Calculated properties

When the (O$_{\mathrm{i}}$–O$_{\mathrm{i}}$) defect complex in m-ZrO$_{2}$ (ground-state structure at each charge state q) is calculated with r2SCAN meta-GGA (remark: the supercell may bias an open shell's anisotropy; not checked against measurements), the slope of the formation energy with tensile biaxial strain in the (001) plane (charge +1, Fermi level at the valence band top) is -78 meV/% and the slope of the formation energy with tensile strain under uniaxial stress along [100] (charge +1, Fermi level at the valence band top) is -15 meV/%.

When Gd–Ga co-doped polar o-phase Hf$_{0.5}$Zr$_{0.5}$O$_{2}$ (Pca2_1) with Gd on 3.12% and Ga on 3.12% of cation sites, compensated by vacancies on 1.56% of O sites (at zero stress, single quasirandom Hf$_{15}$Zr$_{15}$GdGaO$_{63}$ supercell without domain walls, tensor axes: 1 long axis, 3 along P (P = 0 in fluorite)) is calculated with DFT (PBEsol) (remark: not checked against measurements), the elastic constant C44 is 74 GPa, the elastic constant C55 is 73 GPa and the elastic constant C66 is 111 GPa.

We ran r2SCAN on r2SCAN+rVV10 geometries on a C atom (bonded to H, N and C; one of 2 alike) of intact adsorbed pyridine on bare Si(100), with buckled dimers (p(2×2)) (coverage 0.85 per nm²) (remark: less sure, as electrons probably drifted into a level that the hole pulls down) and found that its Bader charge of C (with the core hole, counting its charge) is -0.76 e and its adsorbate's gain of Bader electrons with the core hole (which overstates the charge transfer) is 0.57.

We ran HSE06-D3(BJ)//r2SCAN+rVV10 on the reaction O-H* + Hf(MeCp)2Me2 → O-Hf(MeCp)Me2* + MeCpH (Hf(MeCp)2Me2 = dimethylbis(methylcyclopentadienyl)hafnium) at a full inhibitor layer of aniline (bound by aniline + OH* → C6H6N* + H2O; 4.2 per nm²), less one molecule per cell, on amorphous HfO$_{2}$ surface bearing 6.7 OH groups per nm² (supercell area of 1.19 nm²) (remark: not checked against measurements; a surface atom is drawn up, over an unknown barrier; an unconfirmed saddle; one patch of a glass that a learned potential made) and found that its transition-state energy (relative to the separated reactants) is 2.25 eV, its activation barrier (from the adsorbed state) is 3.16 eV and its shift of the transition-state energy by the inhibitor (inhibited less uninhibited surface, each at its best site) is 2.42 eV.

We ran B2GP-PLYP-D3(BJ)//ωB97X-D3(BJ) on the gas-phase ion-pair formation e⁻ + FeCpEt(CO) → FeCp(CO)⁺ + C2H5⁻ + e⁻ (remark: not checked against measurements; a ground state's spin is unsure) and found that its thermochemical threshold energy at 0 K is 9.77 eV.

When an O atom (bonded to 2 In and 2 Zn; 3.45 Å from the defect) at interstitial H (charge -1; as a hydroxyl; nearest metals In at 2.5 Å, In at 2.6 Å, In at 2.7 Å, Zn at 2.8 Å and In at 2.8 Å) in amorphous 3:1:1 indium-gallium-zinc oxide is calculated with r2SCAN meta-GGA (remark: such values missed their lab check; a learned potential made the glass; metals trap two of the electrons, and in HSE06 such forms are almost never as stable as charge +1; includes a lasting rearrangement of the glass), the quadrupole coupling C_Q of ¹⁷O is 2.95 MHz and the field-gradient asymmetry η is 0.68.

When an In atom (bonded to 6 O; to 5 O without the defect; 2.71 Å from the defect) at interstitial H (charge +1; as a hydroxyl; nearest metals In at 2.5 Å, In at 2.7 Å, In at 2.7 Å, In at 2.9 Å and In at 3.2 Å) in amorphous In-Ga oxide (In:Ga = 3:1) is calculated with HSE06 on r2SCAN geometries (remark: such values missed their lab check, which had only other elements; a learned potential made the glass), the quadrupole coupling C_Q of ¹¹⁵In is 142 MHz.

We ran transition-state theory on PBE0-D3(BJ) on the gas-phase reaction PH2(NiPr2) → PH2(NHiPr) + propene (remark: not checked against measurements) and found that its log10 of the high-pressure rate constant in s⁻¹ (200 °C) is -17.2, its log10 of the high-pressure rate constant in s⁻¹ (300 °C) is -11.8 and its log10 of the high-pressure rate constant in s⁻¹ (400 °C) is -8.0.